Relaxed structures from a DFT study of an adlayer of CH on Al/Cu-terminated η2-CuAl(001) (axes b < c < a)

They can include metastable forms and reference structures, such as a clean host or a free molecule. Learned potentials proposed many of the starting structures, and made any amorphous part.

A slab (Al60C10Cu55H10), relaxed in rev-vdW-DF2 with the first 80 atoms held:
135
Lattice="11.861 0 0 -5.7262 10.3872 0 0 0 27.5" pbc="T T F"
Al 3.222 1.439 6
Cu 5.719 1.651 6.026
Al -0.295 3.516 6
Cu 2.202 3.728 6.026
Al 8.048 5.594 6
Cu -1.315 5.806 6.026
Al 4.531 7.671 6
Cu 7.028 7.883 6.026
Al 1.013 9.749 6
Cu 3.511 9.961 6.026
Al 8.217 1.863 6.053
Al 4.699 3.94 6.053
Al 1.182 6.018 6.053
Al -2.335 8.095 6.053
Al 6.008 10.173 6.053
Cu 1.074 1.818 7.314
Cu 9.417 3.895 7.314
Cu 5.9 5.973 7.314
Cu 2.382 8.05 7.314
Cu -1.135 10.128 7.314
Cu 10.333 1.429 7.399
Cu 6.815 3.507 7.399
Cu 3.298 5.584 7.399
Cu -0.219 7.662 7.399
Cu -3.737 9.739 7.399
Al 5.745 1.694 8.638
Al 2.228 3.772 8.638
Al -1.29 5.849 8.638
Al 7.054 7.926 8.638
Al 3.536 10.004 8.638
Al 2.954 0.985 8.86
Al -0.563 3.063 8.86
Al 7.78 5.14 8.86
Al 4.263 7.217 8.86
Al 0.745 9.295 8.86
Al 0.163 0.276 9.083
Al 8.507 2.353 9.083
Al 4.989 4.431 9.083
Al 1.472 6.508 9.083
Al -2.046 8.586 9.083
Cu 7.436 0.541 10.321
Cu 3.919 2.618 10.321
Cu 0.401 4.696 10.321
Cu -3.116 6.773 10.321
Cu 5.227 8.851 10.321
Cu 4.834 0.152 10.406
Cu 1.317 2.229 10.406
Cu -2.201 4.307 10.406
Cu 6.143 6.384 10.406
Cu 2.625 8.462 10.406
Al 9.552 0.107 11.668
Cu 0.189 0.319 11.694
Al 2.686 0.531 11.72
Al 6.035 2.185 11.668
Cu 8.532 2.397 11.694
Al -0.832 2.608 11.72
Al 2.517 4.262 11.668
Cu 5.015 4.474 11.694
Al 7.512 4.686 11.72
Al -1 6.34 11.668
Cu 1.497 6.551 11.694
Al 3.995 6.763 11.72
Al -4.518 8.417 11.668
Cu -2.02 8.629 11.694
Al 0.477 8.841 11.72
Cu 7.404 0.486 12.982
Cu 3.886 2.564 12.982
Cu 0.369 4.641 12.982
Cu -3.148 6.718 12.982
Cu 5.195 8.796 12.982
Cu 4.802 0.097 13.067
Cu 1.284 2.175 13.067
Cu -2.233 4.252 13.067
Cu 6.111 6.33 13.067
Cu 2.593 8.407 13.067
Al 0.214 0.362 14.305
Al 8.557 2.44 14.305
Al 5.04 4.517 14.305
Al 1.523 6.595 14.305
Al -1.995 8.672 14.305
Al 5.785 1.735 14.486
Al -1.294 5.853 14.541
Al 7.075 7.915 14.543
Al 2.222 3.719 14.566
Al 3.496 10.014 14.59
Al 4.276 7.202 14.678
Al 2.983 0.99 14.773
Al -0.569 3.072 14.753
Al 7.785 5.115 14.764
Al 0.742 9.374 14.792
Cu 4.104 2.932 15.939
Cu 0.569 4.999 15.861
Cu 3.103 5.52 15.89
Cu -2.962 7.013 15.895
Cu 5.388 9.065 15.862
Cu 10.403 1.214 16.008
Cu -0.34 7.566 15.975
Cu -3.786 9.565 16.035
Cu 7.684 0.854 16.086
Cu 6.643 3.428 16.08
Al 5.549 1.356 17.205
Cu 4.126 7.351 17.308
Cu -0.274 3.252 17.484
Al 2.197 3.675 17.509
Al 4.89 4.81 17.476
Al -1.352 5.669 17.473
Al 6.821 7.56 17.503
Cu 0.767 9.385 17.48
Al 3.491 9.786 17.542
Cu 8.014 5.091 17.587
Cu 3.124 1.257 17.691
C 7.231 2.26 17.659
Al 1.467 6.759 17.691
Al 0.473 0.437 17.761
Al 9.133 2.419 17.784
Al -1.989 8.779 17.758
C 2.969 5.357 18.132
C -0.547 7.292 18.147
C -4.058 9.13 18.12
C 10.383 0.802 18.171
C 4.694 0.01 18.269
C 1.358 2.121 18.286
C -2.068 4.13 18.341
C 6.252 5.891 18.301
C 2.454 8.356 18.255
H 6.946 2.303 18.736
H 3.291 5.734 19.12
H -0.272 7.689 19.142
H -3.799 9.509 19.132
H 10.55 1.294 19.153
H 4.882 0.136 19.352
H 1.349 2.233 19.39
H -1.98 4.276 19.434
H 6.22 5.958 19.404
H 2.52 8.375 19.362

A slab (Al60C10Cu55H10), relaxed in rev-vdW-DF2 with the first 80 atoms held:
135
Lattice="11.861 0 0 -5.7262 10.3872 0 0 0 27.5" pbc="T T F"
Al 3.222 1.439 6
Cu 5.719 1.651 6.026
Al -0.295 3.516 6
Cu 2.202 3.728 6.026
Al 8.048 5.594 6
Cu -1.315 5.806 6.026
Al 4.531 7.671 6
Cu 7.028 7.883 6.026
Al 1.013 9.749 6
Cu 3.511 9.961 6.026
Al 8.217 1.863 6.053
Al 4.699 3.94 6.053
Al 1.182 6.018 6.053
Al -2.335 8.095 6.053
Al 6.008 10.173 6.053
Cu 1.074 1.818 7.314
Cu 9.417 3.895 7.314
Cu 5.9 5.973 7.314
Cu 2.382 8.05 7.314
Cu -1.135 10.128 7.314
Cu 10.333 1.429 7.399
Cu 6.815 3.507 7.399
Cu 3.298 5.584 7.399
Cu -0.219 7.662 7.399
Cu -3.737 9.739 7.399
Al 5.745 1.694 8.638
Al 2.228 3.772 8.638
Al -1.29 5.849 8.638
Al 7.054 7.926 8.638
Al 3.536 10.004 8.638
Al 2.954 0.985 8.86
Al -0.563 3.063 8.86
Al 7.78 5.14 8.86
Al 4.263 7.217 8.86
Al 0.745 9.295 8.86
Al 0.163 0.276 9.083
Al 8.507 2.353 9.083
Al 4.989 4.431 9.083
Al 1.472 6.508 9.083
Al -2.046 8.586 9.083
Cu 7.436 0.541 10.321
Cu 3.919 2.618 10.321
Cu 0.401 4.696 10.321
Cu -3.116 6.773 10.321
Cu 5.227 8.851 10.321
Cu 4.834 0.152 10.406
Cu 1.317 2.229 10.406
Cu -2.201 4.307 10.406
Cu 6.143 6.384 10.406
Cu 2.625 8.462 10.406
Al 9.552 0.107 11.668
Cu 0.189 0.319 11.694
Al 2.686 0.531 11.72
Al 6.035 2.185 11.668
Cu 8.532 2.397 11.694
Al -0.832 2.608 11.72
Al 2.517 4.262 11.668
Cu 5.015 4.474 11.694
Al 7.512 4.686 11.72
Al -1 6.34 11.668
Cu 1.497 6.551 11.694
Al 3.995 6.763 11.72
Al -4.518 8.417 11.668
Cu -2.02 8.629 11.694
Al 0.477 8.841 11.72
Cu 7.404 0.486 12.982
Cu 3.886 2.564 12.982
Cu 0.369 4.641 12.982
Cu -3.148 6.718 12.982
Cu 5.195 8.796 12.982
Cu 4.802 0.097 13.067
Cu 1.284 2.175 13.067
Cu -2.233 4.252 13.067
Cu 6.111 6.33 13.067
Cu 2.593 8.407 13.067
Al 0.214 0.362 14.305
Al 8.557 2.44 14.305
Al 5.04 4.517 14.305
Al 1.523 6.595 14.305
Al -1.995 8.672 14.305
Al -1.298 5.832 14.534
Al 7.08 7.927 14.521
Al 5.748 1.678 14.551
Al 2.256 3.712 14.587
Al 3.481 9.98 14.633
Al -0.566 3.048 14.744
Al 7.785 5.143 14.728
Al 4.287 7.203 14.67
Al 2.983 1.001 14.796
Al 0.75 9.336 14.759
Cu 0.575 4.973 15.846
Cu 3.104 5.545 15.929
Cu -2.953 7.035 15.864
Cu -0.34 7.532 15.928
Cu 5.43 9.092 15.857
Cu 7.6 0.869 16.011
Cu 10.358 1.211 16.029
Cu 4.166 2.938 16.016
Cu 6.672 3.409 15.973
Cu -3.806 9.56 16.028
Cu 3.963 7.65 17.149
Cu 8.076 5.104 17.403
Al -1.289 5.651 17.444
Cu 0.59 9.309 17.421
Al 5.634 1.479 17.472
Cu -0.312 3.2 17.479
Al 2.154 3.665 17.519
Al 4.84 4.844 17.514
Al 6.688 7.506 17.513
Cu 3.107 1.244 17.613
Al 1.468 6.785 17.676
Al -2.038 8.735 17.723
Al 0.498 0.385 17.771
Al 9.027 2.459 17.756
Al 3.101 10.149 17.856
C 10.45 0.802 18.113
C 2.915 5.344 18.122
C -4.097 9.033 18.101
C 7.476 1.422 18.154
C 6.377 5.722 18.244
C -0.554 7.289 18.161
C 2.421 8.41 18.237
C -1.108 10.383 18.199
C 1.36 2.087 18.274
C -2.127 4.152 18.266
H 10.604 1.41 19.032
H 7.281 0.92 19.129
H 3.281 5.803 19.059
H -3.84 9.415 19.116
H -0.312 7.648 19.18
H 4.753 0.044 19.302
H 6.478 5.658 19.344
H 2.462 8.283 19.342
H 1.37 2.195 19.379
H -2.147 4.278 19.366

A slab (Al60C10Cu55H10), relaxed in rev-vdW-DF2 with the first 80 atoms held:
135
Lattice="11.861 0 0 -5.7262 10.3872 0 0 0 27.5" pbc="T T F"
Al 3.222 1.439 6
Cu 5.719 1.651 6.026
Al -0.295 3.516 6
Cu 2.202 3.728 6.026
Al 8.048 5.594 6
Cu -1.315 5.806 6.026
Al 4.531 7.671 6
Cu 7.028 7.883 6.026
Al 1.013 9.749 6
Cu 3.511 9.961 6.026
Al 8.217 1.863 6.053
Al 4.699 3.94 6.053
Al 1.182 6.018 6.053
Al -2.335 8.095 6.053
Al 6.008 10.173 6.053
Cu 1.074 1.818 7.314
Cu 9.417 3.895 7.314
Cu 5.9 5.973 7.314
Cu 2.382 8.05 7.314
Cu -1.135 10.128 7.314
Cu 10.333 1.429 7.399
Cu 6.815 3.507 7.399
Cu 3.298 5.584 7.399
Cu -0.219 7.662 7.399
Cu -3.737 9.739 7.399
Al 5.745 1.694 8.638
Al 2.228 3.772 8.638
Al -1.29 5.849 8.638
Al 7.054 7.926 8.638
Al 3.536 10.004 8.638
Al 2.954 0.985 8.86
Al -0.563 3.063 8.86
Al 7.78 5.14 8.86
Al 4.263 7.217 8.86
Al 0.745 9.295 8.86
Al 0.163 0.276 9.083
Al 8.507 2.353 9.083
Al 4.989 4.431 9.083
Al 1.472 6.508 9.083
Al -2.046 8.586 9.083
Cu 7.436 0.541 10.321
Cu 3.919 2.618 10.321
Cu 0.401 4.696 10.321
Cu -3.116 6.773 10.321
Cu 5.227 8.851 10.321
Cu 4.834 0.152 10.406
Cu 1.317 2.229 10.406
Cu -2.201 4.307 10.406
Cu 6.143 6.384 10.406
Cu 2.625 8.462 10.406
Al 9.552 0.107 11.668
Cu 0.189 0.319 11.694
Al 2.686 0.531 11.72
Al 6.035 2.185 11.668
Cu 8.532 2.397 11.694
Al -0.832 2.608 11.72
Al 2.517 4.262 11.668
Cu 5.015 4.474 11.694
Al 7.512 4.686 11.72
Al -1 6.34 11.668
Cu 1.497 6.551 11.694
Al 3.995 6.763 11.72
Al -4.518 8.417 11.668
Cu -2.02 8.629 11.694
Al 0.477 8.841 11.72
Cu 7.404 0.486 12.982
Cu 3.886 2.564 12.982
Cu 0.369 4.641 12.982
Cu -3.148 6.718 12.982
Cu 5.195 8.796 12.982
Cu 4.802 0.097 13.067
Cu 1.284 2.175 13.067
Cu -2.233 4.252 13.067
Cu 6.111 6.33 13.067
Cu 2.593 8.407 13.067
Al 0.214 0.362 14.305
Al 8.557 2.44 14.305
Al 5.04 4.517 14.305
Al 1.523 6.595 14.305
Al -1.995 8.672 14.305
Al -1.314 5.857 14.545
Al 3.523 9.983 14.536
Al 5.651 1.725 14.611
Al 2.26 3.767 14.551
Al 7.096 7.867 14.59
Al -0.549 3.078 14.688
Al 4.268 7.198 14.749
Al 2.979 1.085 14.808
Al 7.812 5.181 14.794
Al 0.718 9.265 14.768
Cu 7.587 0.805 15.822
Cu 0.563 4.99 15.822
Cu 5.403 9.129 15.848
Cu 10.251 1.298 15.898
Cu -3.877 9.681 15.912
Cu 6.843 3.316 15.964
Cu 3.156 5.469 16.039
Cu -2.869 7.056 16.048
Cu -0.354 7.463 16.073
Cu 3.992 2.978 16.256
Cu -0.533 3.103 17.28
Cu 4.387 7.331 17.426
Cu 0.892 9.386 17.42
Al 5.695 1.405 17.504
Al 6.913 7.891 17.518
Al -2.084 8.921 17.494
Al 3.501 9.94 17.457
Al 0.303 0.617 17.625
Cu 3.015 1.083 17.562
Al 8.745 2.658 17.707
C 3.717 4.492 17.705
Al 5.659 4.611 17.658
Al 1.681 6.904 17.657
Al -0.824 5.613 17.891
Cu 8.214 5.599 17.94
Al 1.779 4.074 17.994
C 10.16 1.158 18.088
C 6.79 2.891 18.087
C -4.061 9.514 18.111
C 1.317 2.202 18.158
C -2.164 4.283 18.25
C 2.697 8.42 18.265
C -0.921 10.258 18.258
C 6.314 6.288 18.364
H 3.708 4.771 18.787
C 0.859 5.631 18.861
H 10.406 1.486 19.116
H 6.854 3.381 19.085
H -3.741 9.834 19.121
H 1.229 2.102 19.271
H -2.006 4.139 19.346
H 2.684 8.442 19.37
H -0.909 10.284 19.363
H 6.206 6.417 19.458
H 0.969 5.761 19.952

A slab (Al60C12Cu55H12), relaxed in rev-vdW-DF2 with the first 80 atoms held:
139
Lattice="11.861 0 0 -5.7262 10.3872 0 0 0 27.5" pbc="T T F"
Al 3.222 1.439 6
Cu 5.719 1.651 6.026
Al -0.295 3.516 6
Cu 2.202 3.728 6.026
Al 8.048 5.594 6
Cu -1.315 5.806 6.026
Al 4.531 7.671 6
Cu 7.028 7.883 6.026
Al 1.013 9.749 6
Cu 3.511 9.961 6.026
Al 8.217 1.863 6.053
Al 4.699 3.94 6.053
Al 1.182 6.018 6.053
Al -2.335 8.095 6.053
Al 6.008 10.173 6.053
Cu 1.074 1.818 7.314
Cu 9.417 3.895 7.314
Cu 5.9 5.973 7.314
Cu 2.382 8.05 7.314
Cu -1.135 10.128 7.314
Cu 10.333 1.429 7.399
Cu 6.815 3.507 7.399
Cu 3.298 5.584 7.399
Cu -0.219 7.662 7.399
Cu -3.737 9.739 7.399
Al 5.745 1.694 8.638
Al 2.228 3.772 8.638
Al -1.29 5.849 8.638
Al 7.054 7.926 8.638
Al 3.536 10.004 8.638
Al 2.954 0.985 8.86
Al -0.563 3.063 8.86
Al 7.78 5.14 8.86
Al 4.263 7.217 8.86
Al 0.745 9.295 8.86
Al 0.163 0.276 9.083
Al 8.507 2.353 9.083
Al 4.989 4.431 9.083
Al 1.472 6.508 9.083
Al -2.046 8.586 9.083
Cu 7.436 0.541 10.321
Cu 3.919 2.618 10.321
Cu 0.401 4.696 10.321
Cu -3.116 6.773 10.321
Cu 5.227 8.851 10.321
Cu 4.834 0.152 10.406
Cu 1.317 2.229 10.406
Cu -2.201 4.307 10.406
Cu 6.143 6.384 10.406
Cu 2.625 8.462 10.406
Al 9.552 0.107 11.668
Cu 0.189 0.319 11.694
Al 2.686 0.531 11.72
Al 6.035 2.185 11.668
Cu 8.532 2.397 11.694
Al -0.832 2.608 11.72
Al 2.517 4.262 11.668
Cu 5.015 4.474 11.694
Al 7.512 4.686 11.72
Al -1 6.34 11.668
Cu 1.497 6.551 11.694
Al 3.995 6.763 11.72
Al -4.518 8.417 11.668
Cu -2.02 8.629 11.694
Al 0.477 8.841 11.72
Cu 7.404 0.486 12.982
Cu 3.886 2.564 12.982
Cu 0.369 4.641 12.982
Cu -3.148 6.718 12.982
Cu 5.195 8.796 12.982
Cu 4.802 0.097 13.067
Cu 1.284 2.175 13.067
Cu -2.233 4.252 13.067
Cu 6.111 6.33 13.067
Cu 2.593 8.407 13.067
Al 0.214 0.362 14.305
Al 8.557 2.44 14.305
Al 5.04 4.517 14.305
Al 1.523 6.595 14.305
Al -1.995 8.672 14.305
Al -1.276 5.907 14.529
Al 5.672 1.68 14.595
Al 3.559 9.939 14.59
Al -0.572 3.058 14.655
Al 2.268 3.687 14.697
Al 7.784 5.139 14.676
Al 7.006 7.908 14.697
Al 0.767 9.34 14.725
Al 2.999 1.05 14.861
Al 4.308 7.284 14.882
Cu 7.644 0.911 15.825
Cu 0.488 4.944 15.822
Cu 10.198 1.297 15.881
Cu 6.745 3.339 15.89
Cu -2.879 6.929 16.041
Cu -0.164 7.538 16.037
Cu -3.597 9.466 16.037
Cu 2.916 5.597 16.058
Cu 4.183 3.042 16.241
Cu 5.503 9.349 16.232
Cu -0.32 2.839 17.191
Cu 0.929 9.726 17.307
Cu 7.197 5.226 17.36
C 11.205 0.722 17.525
Al 1.342 0.8 17.511
C 5.639 3.882 17.524
Al 4.693 5.632 17.618
Al 7.505 7.708 17.849
Al 1.894 7.538 17.857
Al 9.123 0.652 18.022
Al 6.632 2.047 18.021
C -2.957 5.962 17.999
Al -0.985 6.082 17.981
Al 1.499 4.204 18.13
C -3.4 9.382 18.142
Al -1.436 9.409 18.092
C 2.677 5.763 18.157
C -0.159 7.843 18.211
Cu 4.475 8.316 18.276
Cu 3.833 1.726 18.356
C 2.025 2.374 18.438
Al 9.362 3.909 18.361
C 2.741 9.234 18.441
C 5.417 0.588 18.524
C 5.854 6.946 18.473
H 11.062 0.551 18.627
H 5.576 3.667 18.626
C -0.518 4.302 18.641
C 8.393 2.29 18.902
H -3.082 6.416 19.024
H 3.244 5.821 19.12
H -3.77 9.898 19.062
H 0.224 8.026 19.243
H 1.632 2.186 19.474
H 5.983 6.692 19.55
H 2.383 9.315 19.497
H 5.765 0.349 19.557
H -0.364 3.954 19.685
H 8.34 2.181 20.005

A slab (Al60C12Cu55H12), relaxed in rev-vdW-DF2 with the first 80 atoms held:
139
Lattice="11.861 0 0 -5.7262 10.3872 0 0 0 27.5" pbc="T T F"
Al 3.222 1.439 6
Cu 5.719 1.651 6.026
Al -0.295 3.516 6
Cu 2.202 3.728 6.026
Al 8.048 5.594 6
Cu -1.315 5.806 6.026
Al 4.531 7.671 6
Cu 7.028 7.883 6.026
Al 1.013 9.749 6
Cu 3.511 9.961 6.026
Al 8.217 1.863 6.053
Al 4.699 3.94 6.053
Al 1.182 6.018 6.053
Al -2.335 8.095 6.053
Al 6.008 10.173 6.053
Cu 1.074 1.818 7.314
Cu 9.417 3.895 7.314
Cu 5.9 5.973 7.314
Cu 2.382 8.05 7.314
Cu -1.135 10.128 7.314
Cu 10.333 1.429 7.399
Cu 6.815 3.507 7.399
Cu 3.298 5.584 7.399
Cu -0.219 7.662 7.399
Cu -3.737 9.739 7.399
Al 5.745 1.694 8.638
Al 2.228 3.772 8.638
Al -1.29 5.849 8.638
Al 7.054 7.926 8.638
Al 3.536 10.004 8.638
Al 2.954 0.985 8.86
Al -0.563 3.063 8.86
Al 7.78 5.14 8.86
Al 4.263 7.217 8.86
Al 0.745 9.295 8.86
Al 0.163 0.276 9.083
Al 8.507 2.353 9.083
Al 4.989 4.431 9.083
Al 1.472 6.508 9.083
Al -2.046 8.586 9.083
Cu 7.436 0.541 10.321
Cu 3.919 2.618 10.321
Cu 0.401 4.696 10.321
Cu -3.116 6.773 10.321
Cu 5.227 8.851 10.321
Cu 4.834 0.152 10.406
Cu 1.317 2.229 10.406
Cu -2.201 4.307 10.406
Cu 6.143 6.384 10.406
Cu 2.625 8.462 10.406
Al 9.552 0.107 11.668
Cu 0.189 0.319 11.694
Al 2.686 0.531 11.72
Al 6.035 2.185 11.668
Cu 8.532 2.397 11.694
Al -0.832 2.608 11.72
Al 2.517 4.262 11.668
Cu 5.015 4.474 11.694
Al 7.512 4.686 11.72
Al -1 6.34 11.668
Cu 1.497 6.551 11.694
Al 3.995 6.763 11.72
Al -4.518 8.417 11.668
Cu -2.02 8.629 11.694
Al 0.477 8.841 11.72
Cu 7.404 0.486 12.982
Cu 3.886 2.564 12.982
Cu 0.369 4.641 12.982
Cu -3.148 6.718 12.982
Cu 5.195 8.796 12.982
Cu 4.802 0.097 13.067
Cu 1.284 2.175 13.067
Cu -2.233 4.252 13.067
Cu 6.111 6.33 13.067
Cu 2.593 8.407 13.067
Al 0.214 0.362 14.305
Al 8.557 2.44 14.305
Al 5.04 4.517 14.305
Al 1.523 6.595 14.305
Al -1.995 8.672 14.305
Al -1.278 5.908 14.529
Al 5.673 1.681 14.595
Al 3.559 9.937 14.591
Al -0.572 3.059 14.653
Al 2.267 3.688 14.696
Al 7.785 5.141 14.677
Al 7.009 7.906 14.699
Al 0.767 9.339 14.725
Al 2.999 1.051 14.86
Al 4.309 7.284 14.882
Cu 7.644 0.911 15.825
Cu 0.486 4.946 15.824
Cu 10.199 1.296 15.88
Cu 6.746 3.34 15.889
Cu -2.877 6.926 16.048
Cu -0.167 7.539 16.037
Cu -3.597 9.467 16.037
Cu 2.916 5.596 16.058
Cu 4.186 3.045 16.239
Cu 5.502 9.349 16.232
Cu -0.323 2.843 17.189
Cu 0.932 9.722 17.304
Cu 7.202 5.228 17.357
C 11.209 0.725 17.523
Al 1.346 0.806 17.511
C 5.641 3.887 17.522
Al 4.697 5.641 17.612
Al 1.896 7.539 17.872
Al 7.51 7.709 17.857
Al 9.126 0.656 18.023
Al 6.636 2.052 18.022
C -2.957 5.966 18.012
Al -0.985 6.089 17.989
Al 1.5 4.204 18.131
C -3.397 9.386 18.139
Al -1.433 9.414 18.086
C 2.679 5.763 18.155
C -0.154 7.848 18.216
Cu 4.475 8.324 18.28
Cu 3.841 1.73 18.354
C 2.033 2.376 18.442
Al 9.362 3.916 18.368
C 2.741 9.24 18.444
C 5.423 0.59 18.52
C 5.853 6.955 18.471
H 11.066 0.551 18.624
H 5.572 3.669 18.624
C -0.516 4.305 18.638
C 8.397 2.293 18.903
H -3.088 6.414 19.038
H 3.251 5.804 19.117
H -3.765 9.902 19.059
H 0.218 8.04 19.25
H 1.646 2.185 19.478
H 5.978 6.692 19.547
H 2.38 9.326 19.498
H 5.77 0.348 19.552
H -0.363 3.958 19.683
H 8.343 2.183 20.006

A slab (Al60C12Cu55H12), relaxed in rev-vdW-DF2 with the first 80 atoms held:
139
Lattice="11.861 0 0 -5.7262 10.3872 0 0 0 27.5" pbc="T T F"
Al 3.222 1.439 6
Cu 5.719 1.651 6.026
Al -0.295 3.516 6
Cu 2.202 3.728 6.026
Al 8.048 5.594 6
Cu -1.315 5.806 6.026
Al 4.531 7.671 6
Cu 7.028 7.883 6.026
Al 1.013 9.749 6
Cu 3.511 9.961 6.026
Al 8.217 1.863 6.053
Al 4.699 3.94 6.053
Al 1.182 6.018 6.053
Al -2.335 8.095 6.053
Al 6.008 10.173 6.053
Cu 1.074 1.818 7.314
Cu 9.417 3.895 7.314
Cu 5.9 5.973 7.314
Cu 2.382 8.05 7.314
Cu -1.135 10.128 7.314
Cu 10.333 1.429 7.399
Cu 6.815 3.507 7.399
Cu 3.298 5.584 7.399
Cu -0.219 7.662 7.399
Cu -3.737 9.739 7.399
Al 5.745 1.694 8.638
Al 2.228 3.772 8.638
Al -1.29 5.849 8.638
Al 7.054 7.926 8.638
Al 3.536 10.004 8.638
Al 2.954 0.985 8.86
Al -0.563 3.063 8.86
Al 7.78 5.14 8.86
Al 4.263 7.217 8.86
Al 0.745 9.295 8.86
Al 0.163 0.276 9.083
Al 8.507 2.353 9.083
Al 4.989 4.431 9.083
Al 1.472 6.508 9.083
Al -2.046 8.586 9.083
Cu 7.436 0.541 10.321
Cu 3.919 2.618 10.321
Cu 0.401 4.696 10.321
Cu -3.116 6.773 10.321
Cu 5.227 8.851 10.321
Cu 4.834 0.152 10.406
Cu 1.317 2.229 10.406
Cu -2.201 4.307 10.406
Cu 6.143 6.384 10.406
Cu 2.625 8.462 10.406
Al 9.552 0.107 11.668
Cu 0.189 0.319 11.694
Al 2.686 0.531 11.72
Al 6.035 2.185 11.668
Cu 8.532 2.397 11.694
Al -0.832 2.608 11.72
Al 2.517 4.262 11.668
Cu 5.015 4.474 11.694
Al 7.512 4.686 11.72
Al -1 6.34 11.668
Cu 1.497 6.551 11.694
Al 3.995 6.763 11.72
Al -4.518 8.417 11.668
Cu -2.02 8.629 11.694
Al 0.477 8.841 11.72
Cu 7.404 0.486 12.982
Cu 3.886 2.564 12.982
Cu 0.369 4.641 12.982
Cu -3.148 6.718 12.982
Cu 5.195 8.796 12.982
Cu 4.802 0.097 13.067
Cu 1.284 2.175 13.067
Cu -2.233 4.252 13.067
Cu 6.111 6.33 13.067
Cu 2.593 8.407 13.067
Al 0.214 0.362 14.305
Al 8.557 2.44 14.305
Al 5.04 4.517 14.305
Al 1.523 6.595 14.305
Al -1.995 8.672 14.305
Al -1.244 5.888 14.529
Al 5.676 1.682 14.59
Al 3.559 9.935 14.594
Al -0.566 3.068 14.677
Al 2.23 3.723 14.7
Al 7.781 5.131 14.654
Al 6.963 7.921 14.696
Al 0.774 9.336 14.725
Al 2.99 1.058 14.883
Al 4.299 7.289 14.861
Cu 7.66 0.902 15.826
Cu -2.938 6.968 15.825
Cu 10.22 1.288 15.89
Cu 6.764 3.325 15.88
Cu 0.418 4.98 16.049
Cu 2.99 5.576 16.037
Cu -0.35 7.646 16.036
Cu -3.54 9.409 16.06
Cu 4.222 3.1 16.232
Cu 5.472 9.291 16.238
Cu 7.468 5.245 17.19
Cu 1.031 9.664 17.306
Cu -0.208 2.598 17.358
C 11.233 0.584 17.523
C 5.774 3.933 17.523
Al 4.881 5.721 17.509
Al 1.363 0.603 17.613
Al 1.815 4.066 17.86
Al -1.348 9.454 17.87
Al 9.145 0.567 18.021
Al 6.719 2.075 18.023
C -0.382 4.445 18.012
Al -1.227 6.232 17.988
C 2.824 5.71 18.141
Al 1.9 7.443 18.083
Al -4.076 7.497 18.133
C -0.088 7.808 18.216
C -3.282 9.283 18.157
Cu 3.82 1.704 18.277
C 5.459 0.628 18.444
Al 9.46 3.855 18.363
C 5.927 7.079 18.44
Cu 4.488 8.351 18.352
C 1.956 2.25 18.472
C 2.727 9.186 18.52
H 11.075 0.419 18.624
H 5.692 3.727 18.624
C -3.015 5.78 18.637
C 8.506 2.227 18.901
H 0.07 4.548 19.039
H 3.456 5.64 19.059
H -3.519 9.805 19.118
H -0.095 8.229 19.249
H 5.708 0.353 19.498
H 1.668 2.231 19.549
H 5.945 6.649 19.477
H 2.347 9.372 19.553
H 8.47 5.745 19.683
H 8.435 2.129 20.004
